Simulation summary

crystal	space group	theory	bulk modulus B [GPa]
1T-SiTe2	P-3m1	r2SCAN+rVV10	33
KNaSb2Se4	P-1	r2SCAN+rVV10	21
HfAl3 intermetallic	P4/mmm	r2SCAN meta-GGA	115
YZrPd6	Fm-3m	r2SCAN meta-GGA	163
niobium phosphide NbP2	Cmc21	r2SCAN meta-GGA	149
titanium zinc boride Ti4ZnB6	Cmmm	r2SCAN meta-GGA	214
ordered Zr0.2Ti0.8C	R-3m	r2SCAN meta-GGA	253
hafnium nickel antimonide Hf6Ni5Sb8	I-4	r2SCAN meta-GGA	126